Compound	System	Functional	Remark	Result
reaction Ru(dmbd)(CO)3* → Ru(CO)3* + dmbd* on Ru(0001) precovered with 7.5 NH per nm²	1.59 nm² cell, dmbd: 2,3-dimethylbutadiene	harmonic transition-state theory on r2SCAN+rVV10//rev-vdW-DF2	the same calculation in rev-vdW-DF2 missed its lab check on clean surfaces' barriers; a lower path may have been missed; only an estimate, as no saddle converged; may be too fast, as any rise to the separated fragments isn't counted	log10 k_fwd (s⁻¹) at 200 °C -0.3; log10 k_fwd (s⁻¹) at 300 °C 2.4; log10 k_fwd (s⁻¹) at 400 °C 4.3; log10 of the reactive sticking coefficient at 300 °C, neglecting site blocking by the layer 0.0
dissociation of cyclo[CH(O)CH2CH2CHCHCH]* into chd* and O* on the Mo(110) surface	chd: 1,3-cyclohexadiene	harmonic transition-state theory on RPBE//rev-vdW-DF2	-	log10 k_fwd (s⁻¹) at 200 °C 10.1; log10 k_fwd (s⁻¹) at 300 °C 10.8; log10 k_fwd (s⁻¹) at 400 °C 11.2; log10 kb (s⁻¹ per site, unit coverages) at 300 °C -1.7
CHNC(CH3)NC* → CNC(CH3)NC* + H* on Rh(111)	-	harmonic transition-state theory on optB88-vdW//rev-vdW-DF2	the same calculation in rev-vdW-DF2 missed its lab check on barriers; no saddle, as the path falls straight to the products	log10 k_fwd (s⁻¹) at 200 °C 5.8; log10 k_fwd (s⁻¹) at 300 °C 7.2; log10 k_fwd (s⁻¹) at 400 °C 8.1; log10 kb (s⁻¹ per site, unit coverages) at 300 °C 3.0
the reaction C2* → 2 C* on Ir(211)	-	harmonic transition-state theory on RPBE//rev-vdW-DF2	-	log10 k_fwd (s⁻¹) at 200 °C -2.0; log10 k_fwd (s⁻¹) at 300 °C 0.6; log10 k_fwd (s⁻¹) at 400 °C 2.5; log10 kb (s⁻¹ per site, unit coverages) at 300 °C 0.8